We ran HSE06 on tetragonal Cu₂In₅GaP₄S₄ [I-42m] (remark: doubtful: it includes the strain energy of another functional's geometry) and found that its alloy formation enthalpy from the P-4m2 parent compounds CuIn₃P₂S₂ and CuGa₃P₂S₂ is 1.793 meV/atom. When tetragonal Cu₂InGa₅P₄S₄ [I-42m] is calculated with AM05 (remark: doubtful: it includes the strain energy of another functional's geometry), the alloy formation enthalpy from the P-4m2 parent compounds CuIn₃P₂S₂ and CuGa₃P₂S₂ is 13.73 meV/atom.